Computed values

## disordered RuO₂ on Ru(0001) with an OH density of 3.8 nm⁻² (ruthenium native-oxide model), reaction O-H* + SiMe2(NMe2)2 → O-SiMe2(NMe2)* + HNMe2 (SiMe2(NMe2)2 = bis(dimethylamino)dimethylsilane), 1.57 nm² cell
rev-vdW-DF2//r²SCAN+rVV10 results
remark: not checked against measurements; its electronic state is in doubt; one patch of a glass that a learned potential made; the gaseous product is hardly bound there
energy change of reaction from isolated reactants to adsorbed products: -0.79 eV

## gaseous BH2Me, name: methylborane
r²SCAN-D4//ωB97X-D3(BJ) results
adiabatic ionisation energy: 10.59 eV

## Si dangling bond backed by two Si and one Ge near the SiO₂/Si₀.₇₅Ge₀.₂₅(110) interface, with the Si₀.₇₅Ge₀.₂₅ strained to Si, 0.9 Å into the Si0.75Ge0.25 from interface 2
HSE06 results
remark: one site in one model; one charge is only metastable; this method failed its lab check on Si and SiC
(+1/0) charge transition level above the VBM of Si₀.₇₅Ge₀.₂₅: -0.03 eV
(+1/0) charge transition level below the CBM of Si₀.₇₅Ge₀.₂₅: 0.93 eV
(+1/0) charge transition level above the VBM of amorphous SiO₂: 3.84 eV
trap level (+1/0) below EC of a-SiO₂: 3.64 eV

## amorphous MoO₃ surface bearing 4.1 OH groups per square nanometer, a model of the native oxide on Mo metal, reaction C3H9OSi* + H* → C3H10OSi at a full inhibitor layer of (dimethylamino)trimethylsilane (bound by SiMe3(NMe2) + H* → SiC3H9* + C2H7N; 2.7 per nm²), 1.46 nm² cell
transition-state theory on ωB97M-V//r²SCAN+rVV10 results
remark: r2SCAN+rVV10 missed its lab check on layers' densities and losses; an approximate top, which may be no true saddle; one patch of a glass that a learned potential made; with estimated vibrations
Arrhenius activation energy Ea,f of the forward step, T = 250 °C: 1.17 eV
base-10 logarithm of the forward rate constant in s⁻¹ at 250 °C: 2.2
log10 of the rate constant of the reverse reaction in s⁻¹ at 250 °C: 7.1

## Se⁺ + I⁻ ion-pair channel in gas-phase electron–SeI collisions
PBE0-D3(BJ)//ωB97X-D3(BJ) results
remark: not checked against measurements
thermochemical threshold Eth(0 K): 8.88 eV

## NMe2Pr adsorbed on bare Cu(111), coverage 1.14 per nm², intact
vdW-DF2 results
remark: the same calculation in r2SCAN+rVV10 missed its lab check
Ead (negative values indicate attraction to the surface): -0.67 eV

## free-standing wz-AlN(112̄0) (bulk space group P6_3mc, thickness of 10 cation layers), with 3 H2O taken up on each face per 27 Å² cell
LDA on r²SCAN+rVV10 geometries results
remark: not checked against measurements
E_rel (refs. bulk P63mc WZ and free H₂O, 0 K): -438.5 meV per cation

## the gas-phase dissociative ionization e⁻ + RuO2F → RuOF + O⁺ + 2 e⁻
r²SCAN-D4//ωB97X-D3(BJ) results
remark: not checked against measurements; a ground state's spin is unsure
thermochemical threshold Eth(0 K): 19.05 eV